Ni2Pd3Cu (P-3m1) was studied in r2SCAN, where its K0 equals 178 GPa. BiRu2O6 (P-31m) was studied in r2SCAN (remark: not an altermagnet), where its maximum spin polarization of the current over all directions equals 0.00 %, its largest altermagnetic splitting between spin-up and spin-down bands equals 0.00 eV and its average altermagnetic spin splitting equals 0.000 eV. barium iodate (Ba(IO₃)₂) (P3̄) was studied in r2SCAN, where its average volume per atom equals 18.9 Å³/atom. Within HSE06, vanadium dioxide (VO₂) (Pca2₁) is found to have a computed VBM–CBM gap of 2.17 eV. Measurements on VO2 (monoclinic) find a band gap of 0.6 eV (semiconducting phase, approximate value). Mg₂(CH₂O₂N)(BO₃) (Ama2) was studied in r2SCAN, where its average volume per atom equals 13.2 Å³/atom. Within r2SCAN+rVV10, AlWO₅ (Pc) is found to have a largest atomic magnetic moment of 0.56 μB, a saturation magnetisation μ_0M_s of 0.00 T and an energy change from FM to the most stable non-FM ordering of -5 meV per magnetic atom. Within PBEsol, Sc2GaAl (Fm-3m) is found to have a K0 of 82 GPa. Y₂NbO₅ (R3̄m) was studied in r2SCAN, where its average volume per atom equals 12.3 Å³/atom.